crystal, symmetry, system, functional, remark, ionization potential [eV]
3R-MoSSe, R3m, "sheet, 2 layers", rVV10, doubtful, 4.70